Calculated properties

Calculations on MgNi3Ge2 (P63/mmc, hexagonal) with r²SCAN yield a modulus of the germanium nuclear quadrupole coupling e²Qq/h of 45.2 MHz and a highest ν_NQR(Ge) of 7.54 MHz.
Calculations on Na2BaCeSe4 (P2/m, monoclinic) with r²SCAN+rVV10 yield an E_hull of 62 meV/atom, a cohesion energy of 4.24 eV atom⁻¹ and a volumetric mass density of 4.61 g/cm3.